[rev-vdW-DF2] substitutional Ni on the Ti site 1.0 Å below the Si-terminated C49-TiSi2(021) surface, axes a < c < b (remark: this method missed its lab check on pure metals; the real surface would probably be partly covered by its own adatoms): substitutional formation energy referenced to ferromagnetic solid Ni and to solid Ti = 1.27 eV, E_seg (vs. equivalent site 4.5 Å deep, negative when this site is preferred) = -1.20 eV
[harmonic transition-state theory on rev-vdW-DF2] dissociation of adsorbed SiH3Cl into SiH3* and Cl* on the Ni/Si-terminated (111) surface of NiSi at a Cl precoverage of 6.9 nm⁻², 1.16 nm² cell (remark: this method missed its lab check on clean surfaces' barriers; the surface itself rearranges; the layer rearranges into a higher form than its reference, and a lower one may exist; DFT didn't follow the whole path): log10 of the forward rate coefficient in s⁻¹ at 200 °C = -5.6, log10 of the forward rate coefficient in s⁻¹ at 300 °C = -2.9, log10 of the forward rate coefficient in s⁻¹ at 400 °C = -1.0, log₁₀ of the reaction probability per gas-surface collision at 300 °C, without blocking by the layer = -15.4
[PBEsol ΔSCF on r²SCAN geometries] wurtzite aluminum nitride, vacancy on the N sublattice complexed with an Y-on-Al substitution, charge +1, atom: N with 3 Al at 1.87 Å and 1 Y at 2.19 Å, 2.2 Å from the defect (remark: such values missed their lab check): E_B(N 1s) − E_B(N 1s, perfect crystal) = 0.06 eV
[HSE] argutite (germanium dioxide), As-on-Ge substitution complexed with an Al-on-Ge substitution, in its lowest form at each charge (remark: not checked against measurements): ΔE^f (q = 0, hydrostatic, ΔV/V_0 = -1.5%) = -41 meV, ΔE^f (q = 0, hydrostatic, ΔV/V_0 = +1.5%) = 36 meV, strain-induced shift in formation energy under -2% in-plane biaxial strain on (001), charge state q = 0 = -53 meV, strain-induced shift in formation energy under +2% in-plane biaxial strain on (001), charge state q = 0 = 22 meV, change in defect formation energy at -1% strain under uniaxial stress along [100], charge state 0 = -5 meV, change in defect formation energy at +1% strain under uniaxial stress along [100], charge state 0 = 5 meV
[GGA-PBEsol] single chromium atom on the (111) face of palladium: nearest Pd neighbor distance in the transition-state geometry of the most favorable hop = 2.36 Å, height above the topmost atom of the clean surface at the saddle point of the lowest-barrier hop = 1.77 Å, Bader charge at the saddle point of the lowest-barrier hop = 0.76 e, abs(m_s) of the adatom from Hirshfeld partitioning, saddle point of the lowest-barrier hop = 3.80 μ_B
[HSE] B3 aluminum antimonide, Li-on-Al substitution: d_min(Li–Sb), q = -2 = 2.59 Å, off-center displacement of Li (charge state -2) = 0.09 Å
[r²SCAN+rVV10] Al3O3N glass, one Ne atom, at one cell's bottleneck, in a ring of 6 Al, 3 N and 3 O atoms, centred 1.12 Å from the nearest atom of the undisturbed glass, closest contact Ne to Al 2.12 Å, at the transition state (remark: a learned potential made the glass; bonds of the glass change; the top is approximate, as no saddle converged): net atomic charge on Ne (Bader) = -0.08 e, largest single-atom displacement of the glass network = 1.08 Å, strain energy of the glass network = 1.97 eV
[GGA-PBEsol] Si0.5Ge0.5(100) in which the dimer Si carries OH and the dimer Ge carries H, alternating sides along the row, band of the symmetric C-H stretch of CH3 bonded to Si (3 modes per cell) at the reacting site after the step O-H* + SiMe3(NMe2) → O-SiMe3* + HNMe2, 1.2 nm² cell (remark: one random arrangement of the alloy; the product may have lower forms): intensity-weighted average harmonic wavenumber = 2930 cm^-1